Simulation summary

Compound	Space group	System	Functional	Remark	Result
Sb2Te3	R-3m	sheet, 3 layers	DFT-LDA	-	electron affinity 4.40 eV
cubic calcium chloride (CaCl2)	No. 225	(311) facet, 10.0 Å film	revPBE	doubtful: it includes the strain energy of another functional's geometry	surface energy σ -0.07 J/m²
monoclinic PdTa2S3Se3	No. 8	neutral V_S center (site 3 of 3), 27-atom cell	DFT-LDA	-	average DOS within approximately ±0.4 eV of the Fermi level 0.212 states/eV per atom
Ta2Nb2PN3	C2	-	PET-MAD-S 1.6 (machine-learned potential)	-	E_form -0.99 eV per atom
orthorhombic iron cobalt boride (FeCoB2)	No. 31	(100) facet, 9.0 Å film	DFT (PBEsol)	-	nearest-neighbor distance averaged over all atoms 1.926 angstrom; z_max − z_min of the slab's atomic positions 7.414 angstrom; closest atom–atom distance 1.791 angstrom
monoclinic barium strontium rhodium germanide (BaSrRh4Ge4)	No. 12	(010) facet, 4.2 Å film	DFT (PBEsol)	-	average DOS within approximately ±0.2 eV of the Fermi level 0.648 states/eV per atom
monoclinic WP2(110) surface	-	8.7 Å film	CHGNet 0.3.0 (machine-learned potential)	-	surface energy σ 0.60 J/m²
monoclinic ZnPS3	No. 12	two-dimensional (2D) nanosheet, 1 layer	HSE06@PBE	-	E_vac − E_VBM 6.72 eV
trigonal WSeTe	No. 164	two-dimensional (2D) nanosheet, 3 layers	DFT-LDA	doubtful	E_vac − E_VBM 4.38 eV
orthorhombic TiSi3O8	No. 65	neutral V_O center (site 1 of 3), 24-atom cell, from the pure elements	DFT (PBE)	doubtful: it includes the strain energy of another functional's geometry	defect formation energy 5.35 eV
orthorhombic WMoGeSi3	No. 38	-	r2SCAN meta-GGA	-	average DOS within approximately ±0.2 eV of the Fermi level 0.075 states/eV per atom
monoclinic Hf4CN3	No. 12	-	PET-OMat-S (machine-learned potential)	-	lowest zone-center optical phonon frequency (negative if imaginary) 111.0 1/cm